DFT results

| crystal | system | method | remark | result |
|---|---|---|---|---|
| HCOO adsorbed on Ru(0001) precovered with 1.3 dmpd per nm² | 1.59 nm² cell, dmpd: 2,4-dimethylpentadienyl | r2SCAN+rVV10//rev-vdW-DF2 | the same calculation in rev-vdW-DF2 missed its lab check on clean surfaces | formation energy relative to H₂O(g), CH₄(g) and H₂(g) 0.64 eV |
| RhCl(CO) adsorbed on the Rh(100) surface | - | r2SCAN+rVV10//rev-vdW-DF2 | the same calculation in rev-vdW-DF2 missed its lab check | E_form (ref. Rh(s), CH₄(g), H₂O(g), HCl(g), H₂(g)) -0.02 eV |
| Ru(acac) adsorbed on Al/Ru-terminated RuAl(110) | acac: acetylacetonate | rev-vdW-DF2 | this method missed its lab check | energy of formation from Ru(s), CH₄(g), H₂O(g) and H₂(g) 4.94 eV |
| CF₃C(O)O on F/Ir(111) at an F precoverage of 7.8 atoms/nm² | slab area 1.03 × 10⁻¹⁴ cm² per cell | RPBE//rev-vdW-DF2 | the same calculation in rev-vdW-DF2 missed its lab check on clean surfaces | formation energy with H₂O(g), CH₄(g), HF(g) and H₂(g) as reference species 5.29 eV; adsorption energy penalty vs. the clean surface (positive = weaker binding) 0.04 eV |